- Sr2HfZrSb4 (space group P2/m): PBEsol (remark: doubtful) density of states within about 0.4 eV of the Fermi energy 0.263 states/eV per atom
- BaSrHg4 (space group F-43m, No. 216): PBEsol density of states within about 0.4 eV of the Fermi energy 0.661 states/eV per atom
- Mg4RhAg (space group P4/mmm, No. 123), Li dopant on an Ag site, 1/4 substitution: PBEsol (remark: doubtful) density of states within about 0.4 eV of the Fermi energy 0.316 states/eV per atom
- BaCuSi (space group P4/nmm, No. 129): HSE06 density of states within about 0.4 eV of the Fermi energy 0.431 states/eV per atom
- NbNi (space group Pmma, No. 51): SG4 density of states within about 0.4 eV of the Fermi energy 1.003 states/eV per atom
- HfMoSn2Se8, Ga substituting for Sn in a sheet, 1 in 6: r2SCAN (remark: doubtful: the cells may differ in a second way, such as a distortion that only some of them made, so their differences needn't come from the stated change) density of states within about 0.4 eV of the Fermi energy 0.368 states/eV per atom
- LaY2Ni4Zn2 (space group C2/m, No. 12): HSE06 density of states within about 0.4 eV of the Fermi energy 0.489 states/eV per atom
- CrSi (space group P4/nmm, No. 129), neutral C interstitial, supercell size: 32 atoms: vdW-DF3-opt1 density of states within about 0.4 eV of the Fermi energy 0.458 states/eV per atom
- ZrRhCuSi2 (space group I-4m2, No. 119): SCAN density of states within about 0.4 eV of the Fermi energy 0.456 states/eV per atom
- Sr2Pd3AuGa4 (space group P-4m2, No. 115), In dopant on a Ga site (site 1 of 3), 1/16 substitution: TM density of states within about 0.4 eV of the Fermi energy 0.507 states/eV per atom
- Ni2In3 (space group P-3m1, No. 164), Lu dopant on an In site (11-fold site), 1/18 substitution: HSE06 density of states within about 0.4 eV of the Fermi energy 0.282 states/eV per atom
- ScPt2Sn (space group P63/mmc), Zn substituting for Sn, 1 in 8: PBEsol density of states within about 0.4 eV of the Fermi energy 0.463 states/eV per atom
- Mg2AuIn (space group P4/mmm, No. 123), Ge dopant on an In site, 1/8 substitution: PBEsol density of states within about 0.4 eV of the Fermi energy 0.327 states/eV per atom
- ZrCuGe2 (space group P4/nmm, No. 129), As dopant on a Ge site (4-fold site), 1/16 substitution: HSEsol density of states within about 0.4 eV of the Fermi energy 0.258 states/eV per atom
- CoAgCu (space group C2/m, No. 12): HISS density of states within about 0.4 eV of the Fermi energy 0.229 states/eV per atom, near-E_F spin polarization -13.83 %, largest local magnetic moment (spin contribution) 1.926 μ_B
- MoNi2Si3 (space group R3m, No. 160), Sb dopant on a Si site (site 2 of 3), 1/12 substitution: PBEsol density of states within about 0.4 eV of the Fermi energy 0.512 states/eV per atom